First-principles data

Within MACE-MPA-0 (machine-learned potential), orthorhombic Ca$_5$MgGe$_2$O$_2$ [Imm2] (remark: doubtful: the cell and its end members may not have kept one structure) is found to have a formation energy referenced to the Imma phases of Ca$_3$GeO and Mg$_3$GeO of 6.360 meV atom⁻¹.